Relaxed structures from a DFT study of these cases:
- a 2-atom Sn cluster on bare RuO2(110)
- a single Sn adatom on bare RuO2(110)
- a 3-atom Sn cluster on bare RuO2(110)
- a 4-atom Sn cluster on bare RuO2(110)
- a 5-atom Sn cluster on bare RuO2(110)
- a 6-atom Sn cluster on bare RuO2(110)

They can include metastable forms and reference structures, such as a clean host or a free molecule. Learned potentials proposed many of the starting structures, and made any amorphous part.

A slab (O72Ru36Sn3, net moment 2.3 μB), relaxed in PBEsol with the first 36 atoms held:
111
Lattice="11.253 0 0 -4.1649 10.4539 0 0 0 27.3" pbc="T T F"
O 0 0 2
O 8.684 1.742 2
O 6.114 3.484 2
O 3.544 5.227 2
O 0.975 6.969 2
O -1.595 8.711 2
O 2.367 0.725 3.229
Ru 4.342 0.871 3.229
Ru 9.968 0.871 3.229
O 6.316 1.017 3.229
O -0.202 2.467 3.229
Ru 1.772 2.613 3.229
Ru 7.399 2.613 3.229
O 3.747 2.759 3.229
O 8.481 4.21 3.229
Ru -0.797 4.356 3.229
Ru 4.829 4.356 3.229
O 1.177 4.502 3.229
O 5.912 5.952 3.229
Ru 2.259 6.098 3.229
Ru 7.886 6.098 3.229
O -1.393 6.244 3.229
O 3.342 7.694 3.229
Ru -0.31 7.84 3.229
Ru 5.316 7.84 3.229
O 7.291 7.986 3.229
O 0.772 9.437 3.229
Ru -2.88 9.582 3.229
Ru 2.747 9.582 3.229
O 4.721 9.728 3.229
O 0 0 4.457
O 8.684 1.742 4.457
O 6.114 3.484 4.457
O 3.544 5.227 4.457
O 0.975 6.969 4.457
O -1.595 8.711 4.457
O 4.346 0.869 5.109
O 1.774 2.613 5.108
O -0.799 4.357 5.108
O 7.883 6.1 5.112
O 5.314 7.842 5.115
O 2.75 9.58 5.116
Ru 3.06 1.74 6.314
Ru 0.487 3.485 6.314
Ru -2.084 5.228 6.313
Ru 6.585 6.98 6.331
Ru 4.045 8.702 6.339
Ru 1.464 10.452 6.319
O 1.969 0.138 6.37
O 6.717 1.606 6.378
Ru 8.686 1.742 6.392
O -0.599 1.879 6.372
O 4.144 3.347 6.37
Ru 6.111 3.486 6.396
O 8.08 3.622 6.374
O 1.577 5.088 6.372
Ru 3.545 5.227 6.392
O 5.511 5.369 6.373
O -0.995 6.835 6.374
Ru 0.975 6.967 6.392
O 2.947 7.106 6.377
O 7.684 8.574 6.373
Ru -1.598 8.713 6.396
O 0.373 8.847 6.377
O 5.122 10.313 6.377
Ru -4.164 10.453 6.392
O 4.34 0.872 7.537
O 1.773 2.613 7.525
O -0.794 4.353 7.532
O 7.88 6.102 7.522
O 2.751 9.58 7.536
O 5.317 7.84 7.572
O 8.675 1.76 8.32
O 6.114 3.476 8.327
O 3.552 5.223 8.313
O 0.955 6.971 8.32
O -1.587 8.714 8.327
O -4.158 10.448 8.313
Ru 4.33 0.879 9.406
Ru 1.777 2.61 9.385
Ru -0.788 4.349 9.401
Ru 7.897 6.091 9.386
Ru 2.74 9.588 9.408
O -0.176 2.484 9.531
O 8.505 4.234 9.55
O 1.171 4.471 9.531
O -1.405 6.213 9.55
O 2.37 0.748 9.552
Ru 9.973 0.897 9.563
O 6.291 0.988 9.552
Ru 7.398 2.609 9.603
O 3.726 2.749 9.552
Ru 4.832 4.356 9.586
O 5.951 5.944 9.581
Ru 2.236 6.083 9.562
O 3.321 7.707 9.558
Ru -0.307 7.843 9.603
Ru 5.335 7.828 9.614
O 7.313 7.952 9.58
O 0.79 9.471 9.553
Ru -2.879 9.58 9.586
O 4.701 9.743 9.557
O 8.691 1.762 10.685
O 6.107 3.465 10.668
O 0.959 6.954 10.685
O -1.58 8.726 10.668
O 3.551 5.242 10.919
O 7.076 10.442 10.92
Sn 4.184 6.892 11.911
Sn 5.781 9.24 11.913
Sn 3.961 8.761 14.034

A slab (O72Ru36Sn3, net moment 2.4 μB), relaxed in PBEsol with the first 36 atoms held:
111
Lattice="11.253 0 0 -4.1649 10.4539 0 0 0 27.3" pbc="T T F"
O 0 0 2
O 8.684 1.742 2
O 6.114 3.484 2
O 3.544 5.227 2
O 0.975 6.969 2
O -1.595 8.711 2
O 2.367 0.725 3.229
Ru 4.342 0.871 3.229
Ru 9.968 0.871 3.229
O 6.316 1.017 3.229
O -0.202 2.467 3.229
Ru 1.772 2.613 3.229
Ru 7.399 2.613 3.229
O 3.747 2.759 3.229
O 8.481 4.21 3.229
Ru -0.797 4.356 3.229
Ru 4.829 4.356 3.229
O 1.177 4.502 3.229
O 5.912 5.952 3.229
Ru 2.259 6.098 3.229
Ru 7.886 6.098 3.229
O -1.393 6.244 3.229
O 3.342 7.694 3.229
Ru -0.31 7.84 3.229
Ru 5.316 7.84 3.229
O 7.291 7.986 3.229
O 0.772 9.437 3.229
Ru -2.88 9.582 3.229
Ru 2.747 9.582 3.229
O 4.721 9.728 3.229
O 0 0 4.457
O 8.684 1.742 4.457
O 6.114 3.484 4.457
O 3.544 5.227 4.457
O 0.975 6.969 4.457
O -1.595 8.711 4.457
O 4.347 0.889 5.108
O 1.779 2.629 5.11
O -0.796 4.356 5.114
O 7.894 6.097 5.114
O 5.327 7.851 5.11
O 2.755 9.596 5.107
Ru 5.632 0.015 6.314
Ru 3.064 1.764 6.316
Ru 0.488 3.495 6.329
Ru -2.072 5.227 6.343
Ru 6.614 6.968 6.322
Ru 4.044 8.727 6.315
Ru 0.015 0.007 6.4
O 1.978 0.156 6.352
O 6.722 1.62 6.38
Ru 8.691 1.755 6.393
O -0.593 1.887 6.375
O 4.15 3.368 6.391
Ru 6.121 3.499 6.404
O 8.091 3.631 6.372
O 1.575 5.107 6.383
Ru 3.545 5.246 6.405
O 5.519 5.376 6.38
O -0.99 6.841 6.386
Ru 0.978 6.983 6.389
O 2.95 7.125 6.361
O 7.698 8.577 6.371
Ru -1.594 8.724 6.383
O 0.378 8.864 6.358
O 5.134 10.329 6.387
O 4.358 0.899 7.531
O 1.781 2.64 7.541
O 7.917 6.098 7.544
O 5.33 7.87 7.531
O 2.756 9.612 7.526
O -0.774 4.361 7.554
O 0.067 0.011 8.34
O 8.713 1.776 8.315
O 6.132 3.542 8.333
O 3.535 5.285 8.348
O 1.009 7.008 8.306
O -1.599 8.784 8.291
Ru 4.386 0.957 9.4
Ru 1.844 2.674 9.42
Ru 5.302 7.92 9.403
Ru 2.766 9.654 9.399
Ru 10.005 0.87 9.536
O 6.349 1.071 9.533
Ru 7.428 2.646 9.548
Ru -0.769 4.467 9.507
O 5.907 6.07 9.544
Ru 7.856 6.246 9.482
Ru -0.246 7.989 9.482
O 0.823 9.554 9.498
O 4.716 9.779 9.525
O 2.445 0.808 9.606
O -0.141 2.526 9.577
O 3.788 2.82 9.559
O 8.494 4.298 9.553
O 1.188 4.53 9.594
Ru 4.85 4.45 9.586
Ru 2.261 6.155 9.614
O -1.375 6.35 9.607
O 3.348 7.788 9.568
O 7.266 8.059 9.619
Ru -2.816 9.635 9.63
O 0.043 0.059 10.672
O 3.56 5.299 10.67
O 8.818 1.866 10.83
O 6.193 3.644 10.845
O 0.916 7.052 10.848
O -1.525 8.699 10.882
Sn 7.78 4.685 11.699
Sn -0.812 2.811 11.781
Sn -0.957 6.843 11.872

A slab (O72Ru36Sn3, net moment 3.2 μB), relaxed in PBEsol with the first 36 atoms held:
111
Lattice="11.253 0 0 -4.1649 10.4539 0 0 0 27.3" pbc="T T F"
O 0 0 2
O 8.684 1.742 2
O 6.114 3.484 2
O 3.544 5.227 2
O 0.975 6.969 2
O -1.595 8.711 2
O 2.367 0.725 3.229
Ru 4.342 0.871 3.229
Ru 9.968 0.871 3.229
O 6.316 1.017 3.229
O -0.202 2.467 3.229
Ru 1.772 2.613 3.229
Ru 7.399 2.613 3.229
O 3.747 2.759 3.229
O 8.481 4.21 3.229
Ru -0.797 4.356 3.229
Ru 4.829 4.356 3.229
O 1.177 4.502 3.229
O 5.912 5.952 3.229
Ru 2.259 6.098 3.229
Ru 7.886 6.098 3.229
O -1.393 6.244 3.229
O 3.342 7.694 3.229
Ru -0.31 7.84 3.229
Ru 5.316 7.84 3.229
O 7.291 7.986 3.229
O 0.772 9.437 3.229
Ru -2.88 9.582 3.229
Ru 2.747 9.582 3.229
O 4.721 9.728 3.229
O 0 0 4.457
O 8.684 1.742 4.457
O 6.114 3.484 4.457
O 3.544 5.227 4.457
O 0.975 6.969 4.457
O -1.595 8.711 4.457
O 4.347 0.871 5.107
O 1.774 2.616 5.106
O -0.799 4.364 5.109
O 7.875 6.097 5.117
O 5.316 7.834 5.114
O 2.751 9.58 5.111
Ru 5.635 0.001 6.313
Ru 3.06 1.741 6.312
Ru 0.488 3.49 6.311
Ru 9.157 5.228 6.322
Ru 6.59 6.971 6.348
Ru 4.04 8.699 6.329
O 1.969 0.138 6.366
O 6.722 1.605 6.377
Ru 8.691 1.737 6.398
O -0.597 1.881 6.364
O 4.148 3.347 6.37
Ru 6.116 3.485 6.397
O 8.082 3.619 6.378
O 1.576 5.093 6.373
Ru 3.546 5.226 6.395
O 5.51 5.365 6.377
O -1.006 6.834 6.375
Ru 0.969 6.972 6.394
O 2.943 7.103 6.377
O 7.689 8.572 6.383
Ru -1.596 8.713 6.398
O 0.375 8.852 6.365
O 5.125 10.309 6.369
Ru -4.165 10.452 6.386
O 4.347 0.879 7.529
O 1.784 2.621 7.522
O -0.789 4.362 7.529
O 7.861 6.103 7.55
O 2.76 9.582 7.529
O 5.312 7.847 7.563
O 0.003 0.006 8.3
O 8.713 1.729 8.331
O 6.139 3.49 8.323
O 3.543 5.231 8.32
O 0.945 6.997 8.315
O -1.553 8.722 8.325
Ru 4.369 0.902 9.4
Ru 1.8 2.624 9.392
Ru -0.749 4.337 9.4
Ru 2.751 9.635 9.403
O 2.417 0.782 9.515
O 6.323 1.039 9.54
O -0.146 2.474 9.548
O 3.755 2.768 9.529
O 8.559 4.215 9.533
Ru 4.824 4.348 9.538
O 1.196 4.482 9.514
Ru 2.214 6.093 9.531
Ru 7.999 6.095 9.488
Ru -2.82 9.661 9.543
Ru 9.998 0.86 9.598
Ru 7.451 2.623 9.569
O 5.952 5.956 9.556
O -1.343 6.207 9.626
O 3.331 7.735 9.584
Ru -0.287 7.87 9.627
Ru 5.35 7.863 9.563
O 7.354 8 9.613
O 0.807 9.5 9.577
O 4.71 9.722 9.594
O 8.723 1.755 10.645
O 0.991 7 10.716
O -1.568 8.76 10.703
O 6.199 3.538 10.841
O 3.579 5.333 10.81
O 7.089 10.443 10.904
Sn 6.555 5.382 11.697
Sn 3.771 7.173 11.813
Sn 7.014 8.581 11.815

A slab (O72Ru36Sn3, net moment 3.8 μB), relaxed in PBEsol with the first 36 atoms held:
111
Lattice="11.253 0 0 -4.1649 10.4539 0 0 0 27.3" pbc="T T F"
O 0 0 2
O 8.684 1.742 2
O 6.114 3.484 2
O 3.544 5.227 2
O 0.975 6.969 2
O -1.595 8.711 2
O 2.367 0.725 3.229
Ru 4.342 0.871 3.229
Ru 9.968 0.871 3.229
O 6.316 1.017 3.229
O -0.202 2.467 3.229
Ru 1.772 2.613 3.229
Ru 7.399 2.613 3.229
O 3.747 2.759 3.229
O 8.481 4.21 3.229
Ru -0.797 4.356 3.229
Ru 4.829 4.356 3.229
O 1.177 4.502 3.229
O 5.912 5.952 3.229
Ru 2.259 6.098 3.229
Ru 7.886 6.098 3.229
O -1.393 6.244 3.229
O 3.342 7.694 3.229
Ru -0.31 7.84 3.229
Ru 5.316 7.84 3.229
O 7.291 7.986 3.229
O 0.772 9.437 3.229
Ru -2.88 9.582 3.229
Ru 2.747 9.582 3.229
O 4.721 9.728 3.229
O 0 0 4.457
O 8.684 1.742 4.457
O 6.114 3.484 4.457
O 3.544 5.227 4.457
O 0.975 6.969 4.457
O -1.595 8.711 4.457
O 4.346 0.868 5.109
O 1.774 2.613 5.106
O -0.8 4.357 5.107
O 7.884 6.099 5.112
O 5.314 7.842 5.114
O 2.75 9.58 5.116
Ru 3.06 1.74 6.311
Ru 0.486 3.485 6.311
Ru -2.083 5.228 6.312
Ru 6.586 6.979 6.327
Ru 4.045 8.703 6.336
Ru 1.464 10.452 6.319
O 1.969 0.138 6.366
O 6.718 1.607 6.378
Ru 8.686 1.741 6.397
O -0.599 1.879 6.367
O 4.145 3.347 6.366
Ru 6.111 3.487 6.4
O 8.079 3.621 6.375
O 1.577 5.088 6.368
Ru 3.546 5.227 6.392
O 5.511 5.369 6.37
O -0.995 6.835 6.375
Ru 0.976 6.967 6.397
O 2.948 7.106 6.373
O 7.684 8.574 6.37
Ru -1.598 8.713 6.4
O 0.373 8.846 6.378
O 5.122 10.312 6.373
Ru -4.164 10.453 6.392
O 4.34 0.872 7.534
O 1.774 2.613 7.52
O -0.793 4.353 7.529
O 7.879 6.103 7.519
O 2.75 9.58 7.533
O 5.318 7.839 7.568
O 8.674 1.759 8.323
O 6.114 3.478 8.331
O 3.553 5.223 8.307
O 0.956 6.973 8.323
O -1.589 8.713 8.331
O -4.157 10.448 8.307
Ru 4.329 0.88 9.406
Ru 1.776 2.611 9.379
Ru -0.787 4.349 9.4
Ru 7.894 6.093 9.384
Ru 2.74 9.587 9.407
O 2.369 0.749 9.549
O -0.177 2.483 9.528
O 3.725 2.749 9.549
O 1.172 4.472 9.527
O -1.408 6.211 9.55
Ru 9.981 0.892 9.565
O 6.288 0.988 9.553
Ru 7.397 2.61 9.604
O 8.506 4.236 9.55
Ru 4.824 4.362 9.591
O 5.95 5.944 9.58
Ru 2.244 6.079 9.565
O 3.32 7.707 9.553
Ru -0.308 7.843 9.604
Ru 5.333 7.829 9.61
O 7.313 7.953 9.579
O 0.789 9.474 9.553
Ru -2.888 9.586 9.591
O 4.701 9.744 9.552
O 8.696 1.761 10.675
O 6.102 3.466 10.659
O 0.962 6.951 10.676
O -1.583 8.729 10.659
O 3.549 5.239 10.935
O 7.078 10.445 10.935
Sn 4.176 6.902 11.912
Sn 5.768 9.245 11.913
Sn 3.894 8.806 13.995

A slab (O72Ru36Sn3, net moment 3.8 μB), relaxed in PBEsol with the first 36 atoms held:
111
Lattice="11.253 0 0 -4.1649 10.4539 0 0 0 27.3" pbc="T T F"
O 0 0 2
O 8.684 1.742 2
O 6.114 3.484 2
O 3.544 5.227 2
O 0.975 6.969 2
O -1.595 8.711 2
O 2.367 0.725 3.229
Ru 4.342 0.871 3.229
Ru 9.968 0.871 3.229
O 6.316 1.017 3.229
O -0.202 2.467 3.229
Ru 1.772 2.613 3.229
Ru 7.399 2.613 3.229
O 3.747 2.759 3.229
O 8.481 4.21 3.229
Ru -0.797 4.356 3.229
Ru 4.829 4.356 3.229
O 1.177 4.502 3.229
O 5.912 5.952 3.229
Ru 2.259 6.098 3.229
Ru 7.886 6.098 3.229
O -1.393 6.244 3.229
O 3.342 7.694 3.229
Ru -0.31 7.84 3.229
Ru 5.316 7.84 3.229
O 7.291 7.986 3.229
O 0.772 9.437 3.229
Ru -2.88 9.582 3.229
Ru 2.747 9.582 3.229
O 4.721 9.728 3.229
O 0 0 4.457
O 8.684 1.742 4.457
O 6.114 3.484 4.457
O 3.544 5.227 4.457
O 0.975 6.969 4.457
O -1.595 8.711 4.457
O 4.341 0.871 5.106
O 1.769 2.615 5.108
O -0.801 4.358 5.114
O 7.886 6.097 5.113
O 5.319 7.838 5.113
O 2.75 9.581 5.107
Ru 3.055 1.744 6.311
Ru 0.486 3.485 6.315
Ru 9.155 5.237 6.333
Ru 6.617 6.958 6.33
Ru 4.033 8.71 6.313
Ru 1.464 10.452 6.311
O 1.97 0.137 6.368
O 6.714 1.605 6.369
Ru 8.681 1.744 6.398
O -0.603 1.878 6.378
O 4.146 3.346 6.369
Ru 6.114 3.485 6.392
O 8.08 3.626 6.373
O 1.576 5.092 6.377
Ru 3.547 5.225 6.399
O 5.519 5.363 6.372
O -0.999 6.832 6.374
Ru 0.972 6.971 6.398
O 2.943 7.103 6.376
O 7.692 8.569 6.372
Ru -1.595 8.711 6.393
O 0.373 8.85 6.369
O 5.122 10.318 6.376
Ru -4.162 10.452 6.399
O 4.342 0.871 7.52
O 1.775 2.611 7.532
O -0.804 4.359 7.523
O 5.323 7.835 7.52
O 2.743 9.585 7.531
O 7.886 6.098 7.573
O -0.003 0.007 8.329
O 8.69 1.732 8.327
O 6.115 3.49 8.308
O 3.536 5.227 8.329
O 0.987 6.967 8.327
O -1.6 8.709 8.308
Ru 4.341 0.872 9.378
Ru 1.786 2.604 9.404
Ru -0.791 4.351 9.388
Ru 5.31 7.844 9.383
Ru 2.735 9.59 9.402
O 2.391 0.736 9.543
O 6.292 1.004 9.536
O -0.175 2.496 9.548
O 3.746 2.733 9.543
O 1.16 4.465 9.549
O 3.359 7.729 9.549
O 0.775 9.464 9.536
O 4.695 9.7 9.548
Ru 9.969 0.872 9.602
Ru 7.389 2.605 9.578
O 8.512 4.197 9.569
Ru 4.833 4.349 9.586
O 5.889 5.981 9.576
Ru 2.259 6.097 9.602
Ru 7.88 6.102 9.629
O -1.369 6.22 9.569
Ru -0.306 7.852 9.578
O 7.256 7.996 9.576
Ru -2.873 9.581 9.586
O 0.014 0.019 10.662
O 8.67 1.72 10.668
O 3.531 5.207 10.662
O 0.99 6.99 10.668
O 6.121 3.494 10.943
O -1.602 8.701 10.943
Sn 7.219 4.85 11.971
Sn -2.454 7.179 11.971
Sn 8.402 5.748 14.373

A slab (O72Ru36Sn3, net moment 8.4 μB), relaxed in r2SCAN+rVV10 with the first 36 atoms held:
111
Lattice="11.253 0 0 -4.1649 10.4539 0 0 0 27.3" pbc="T T F"
O 0 0 2
O 8.684 1.742 2
O 6.114 3.484 2
O 3.544 5.227 2
O 0.975 6.969 2
O -1.595 8.711 2
O 2.367 0.725 3.229
Ru 4.342 0.871 3.229
Ru 9.968 0.871 3.229
O 6.316 1.017 3.229
O -0.202 2.467 3.229
Ru 1.772 2.613 3.229
Ru 7.399 2.613 3.229
O 3.747 2.759 3.229
O 8.481 4.21 3.229
Ru -0.797 4.356 3.229
Ru 4.829 4.356 3.229
O 1.177 4.502 3.229
O 5.912 5.952 3.229
Ru 2.259 6.098 3.229
Ru 7.886 6.098 3.229
O -1.393 6.244 3.229
O 3.342 7.694 3.229
Ru -0.31 7.84 3.229
Ru 5.316 7.84 3.229
O 7.291 7.986 3.229
O 0.772 9.437 3.229
Ru -2.88 9.582 3.229
Ru 2.747 9.582 3.229
O 4.721 9.728 3.229
O 0 0 4.457
O 8.684 1.742 4.457
O 6.114 3.484 4.457
O 3.544 5.227 4.457
O 0.975 6.969 4.457
O -1.595 8.711 4.457
O 4.338 0.876 5.101
O 1.769 2.617 5.103
O -0.803 4.347 5.108
O 7.887 6.078 5.11
O 5.318 7.83 5.105
O 2.745 9.581 5.101
Ru 3.054 1.75 6.325
Ru 0.473 3.478 6.342
Ru 6.608 6.95 6.335
Ru 4.037 8.711 6.326
Ru 1.455 10.452 6.323
O 1.976 0.148 6.366
O 6.703 1.594 6.373
Ru 8.678 1.737 6.405
O -0.598 1.877 6.395
O 4.131 3.346 6.393
Ru 6.108 3.483 6.421
O 8.085 3.62 6.39
O 1.557 5.08 6.378
Ru 3.53 5.231 6.425
Ru 9.171 5.207 6.365
O 5.511 5.369 6.407
O -1.007 6.818 6.386
Ru 0.966 6.966 6.402
O 2.943 7.118 6.383
O 7.681 8.552 6.364
Ru -1.607 8.708 6.397
O 0.371 8.857 6.378
O 5.119 10.303 6.386
Ru -4.158 10.443 6.412
O 4.342 0.887 7.561
O 1.767 2.626 7.573
O -0.774 4.35 7.593
O 7.922 6.08 7.582
O 5.322 7.854 7.566
O 2.745 9.595 7.553
O 8.661 1.736 8.328
O 0.953 6.967 8.322
O -1.641 8.732 8.316
O 6.098 3.482 8.351
O 3.482 5.244 8.387
O -4.121 10.416 8.359
Ru 4.33 0.918 9.418
Ru 1.792 2.648 9.433
Ru 5.265 7.873 9.425
Ru 2.723 9.605 9.409
Ru -0.837 4.429 9.534
Ru 7.794 6.216 9.502
Ru -0.283 7.947 9.504
O 0.774 9.505 9.494
O 2.396 0.771 9.641
Ru 9.96 0.807 9.551
O 6.3 1.024 9.622
O -0.198 2.475 9.611
Ru 7.376 2.583 9.568
O 3.741 2.79 9.625
O 8.439 4.259 9.61
Ru 4.803 4.399 9.63
O 5.855 6.01 9.563
O 3.305 7.744 9.598
O 4.673 9.736 9.573
O 1.132 4.514 9.692
Ru 2.222 6.123 9.678
O 7.234 8.034 9.727
Ru -2.858 9.609 9.698
O -1.433 6.319 9.831
O 0.018 0.025 10.775
O 3.523 5.284 10.756
O 8.772 1.807 10.88
O 6.162 3.577 10.913
O 0.902 7.073 10.931
O -1.516 8.732 10.954
Sn 7.71 4.661 11.716
Sn -0.812 2.675 11.775
Sn -0.914 6.979 11.999

A slab (O72Ru36Sn3, net moment 5.7 μB), relaxed in RPBE with the first 36 atoms held:
111
Lattice="11.253 0 0 -4.1649 10.4539 0 0 0 27.3" pbc="T T F"
O 0 0 2
O 8.684 1.742 2
O 6.114 3.484 2
O 3.544 5.227 2
O 0.975 6.969 2
O -1.595 8.711 2
O 2.367 0.725 3.229
Ru 4.342 0.871 3.229
Ru 9.968 0.871 3.229
O 6.316 1.017 3.229
O -0.202 2.467 3.229
Ru 1.772 2.613 3.229
Ru 7.399 2.613 3.229
O 3.747 2.759 3.229
O 8.481 4.21 3.229
Ru -0.797 4.356 3.229
Ru 4.829 4.356 3.229
O 1.177 4.502 3.229
O 5.912 5.952 3.229
Ru 2.259 6.098 3.229
Ru 7.886 6.098 3.229
O -1.393 6.244 3.229
O 3.342 7.694 3.229
Ru -0.31 7.84 3.229
Ru 5.316 7.84 3.229
O 7.291 7.986 3.229
O 0.772 9.437 3.229
Ru -2.88 9.582 3.229
Ru 2.747 9.582 3.229
O 4.721 9.728 3.229
O 0 0 4.457
O 8.684 1.742 4.457
O 6.114 3.484 4.457
O 3.544 5.227 4.457
O 0.975 6.969 4.457
O -1.595 8.711 4.457
O 4.341 0.88 5.144
O 1.769 2.622 5.149
O 7.884 6.08 5.15
O 5.313 7.835 5.147
O 2.748 9.584 5.145
O -0.802 4.342 5.154
Ru 5.623 0.001 6.388
O 1.972 0.146 6.416
O 6.713 1.601 6.443
Ru 3.053 1.753 6.39
Ru 0.473 3.485 6.416
O 8.085 3.618 6.45
Ru 9.171 5.212 6.422
O -1.004 6.822 6.439
Ru 6.605 6.949 6.394
O 2.935 7.114 6.449
O 7.681 8.557 6.416
Ru -1.608 8.712 6.431
Ru 4.034 8.712 6.392
O 0.369 8.855 6.428
Ru 8.684 1.738 6.472
O -0.598 1.873 6.46
O 4.138 3.35 6.453
Ru 6.111 3.484 6.473
O 1.559 5.093 6.454
Ru 3.532 5.231 6.478
O 5.508 5.364 6.455
Ru 0.962 6.973 6.472
O 5.125 10.311 6.454
Ru -4.155 10.443 6.473
O 5.323 7.85 7.648
O 2.743 9.594 7.648
O 4.344 0.882 7.65
O 1.768 2.62 7.667
O -0.79 4.35 7.688
O 7.905 6.087 7.66
O 8.697 1.738 8.444
O 6.113 3.498 8.441
O 0.954 6.982 8.446
O -1.619 8.728 8.37
O 3.508 5.239 8.475
O -4.099 10.419 8.464
Ru 4.355 0.9 9.545
Ru 2.734 9.605 9.548
Ru 1.812 2.625 9.576
Ru 7.845 6.179 9.646
Ru 5.289 7.871 9.551
Ru 10.01 0.827 9.708
O 6.321 1.028 9.718
Ru 7.395 2.61 9.715
O 3.768 2.771 9.747
O 8.467 4.238 9.74
Ru -0.798 4.41 9.703
O 5.882 6.014 9.699
O 3.329 7.741 9.724
Ru -0.351 7.933 9.67
O 0.783 9.492 9.672
O 4.695 9.739 9.697
O 2.422 0.756 9.787
O -0.161 2.479 9.77
Ru 4.832 4.396 9.766
O 1.163 4.489 9.786
Ru 2.236 6.114 9.773
O -1.413 6.283 9.808
O 7.256 7.997 9.801
Ru -2.804 9.553 9.815
O 3.545 5.266 10.872
O -4.122 10.434 10.866
O 8.775 1.794 11.035
O 6.173 3.596 11.101
O 0.869 7.056 11.08
O -1.532 8.655 11.219
Sn 7.719 4.73 11.977
Sn -0.993 2.795 12.153
Sn -0.828 6.96 12.332

A slab (O72Ru36Sn3, net moment 9.4 μB), relaxed in r2SCAN+rVV10 with the first 36 atoms held:
111
Lattice="11.253 0 0 -4.1649 10.4539 0 0 0 27.3" pbc="T T F"
O 0 0 2
O 8.684 1.742 2
O 6.114 3.484 2
O 3.544 5.227 2
O 0.975 6.969 2
O -1.595 8.711 2
O 2.367 0.725 3.229
Ru 4.342 0.871 3.229
Ru 9.968 0.871 3.229
O 6.316 1.017 3.229
O -0.202 2.467 3.229
Ru 1.772 2.613 3.229
Ru 7.399 2.613 3.229
O 3.747 2.759 3.229
O 8.481 4.21 3.229
Ru -0.797 4.356 3.229
Ru 4.829 4.356 3.229
O 1.177 4.502 3.229
O 5.912 5.952 3.229
Ru 2.259 6.098 3.229
Ru 7.886 6.098 3.229
O -1.393 6.244 3.229
O 3.342 7.694 3.229
Ru -0.31 7.84 3.229
Ru 5.316 7.84 3.229
O 7.291 7.986 3.229
O 0.772 9.437 3.229
Ru -2.88 9.582 3.229
Ru 2.747 9.582 3.229
O 4.721 9.728 3.229
O 0 0 4.457
O 8.684 1.742 4.457
O 6.114 3.484 4.457
O 3.544 5.227 4.457
O 0.975 6.969 4.457
O -1.595 8.711 4.457
O 4.342 0.871 5.1
O 1.771 2.614 5.1
O -0.802 4.359 5.103
O 7.887 6.098 5.104
O 5.321 7.837 5.102
O 2.747 9.582 5.099
Ru 5.627 -0.001 6.326
Ru 3.056 1.743 6.326
Ru 0.484 3.487 6.319
Ru 9.149 5.241 6.347
Ru 6.623 6.954 6.345
Ru 4.035 8.709 6.318
Ru 0 0 6.413
O 1.974 0.148 6.384
O 6.709 1.594 6.384
Ru 8.684 1.741 6.411
O -0.595 1.889 6.373
O 4.137 3.338 6.384
Ru 6.114 3.484 6.432
O 8.086 3.632 6.386
O 1.569 5.08 6.373
Ru 3.544 5.227 6.413
O 5.522 5.371 6.386
O -1.002 6.825 6.386
Ru 0.976 6.969 6.411
O 2.951 7.115 6.372
O 7.686 8.563 6.386
Ru -1.595 8.712 6.432
O 0.382 8.858 6.384
O 5.114 10.306 6.371
O 4.341 0.871 7.563
O 1.771 2.614 7.569
O -0.804 4.36 7.555
O 7.887 6.097 7.596
O 5.322 7.836 7.551
O 2.748 9.582 7.566
O 11.234 0.013 8.339
O 8.704 1.727 8.336
O 3.525 5.24 8.339
O 0.997 6.956 8.336
O 6.109 3.48 8.353
O -1.593 8.717 8.353
Ru 4.34 0.873 9.416
Ru 1.775 2.612 9.42
Ru -0.788 4.349 9.409
Ru 5.305 7.848 9.404
Ru 2.744 9.584 9.418
O 2.377 0.733 9.608
O 6.304 1.008 9.601
O -0.185 2.486 9.636
Ru 7.433 2.579 9.582
O 3.743 2.747 9.608
O 8.515 4.189 9.597
Ru 4.79 4.381 9.59
O 1.166 4.479 9.636
O 5.877 5.98 9.598
O -1.361 6.221 9.597
O 3.35 7.718 9.632
Ru -0.265 7.821 9.582
O 7.252 8.007 9.598
O 0.776 9.452 9.601
Ru -2.918 9.61 9.59
O 4.702 9.712 9.632
Ru 9.968 0.872 9.721
Ru 2.259 6.098 9.721
Ru 7.878 6.103 9.674
O 11.225 0.03 10.819
O 8.707 1.708 10.82
O 3.505 5.242 10.819
O 1.016 6.96 10.821
O 6.143 3.523 10.895
O -1.62 8.67 10.895
Sn 7.193 4.851 11.98
Sn -2.466 7.202 11.98
Sn 8.363 5.775 14.381
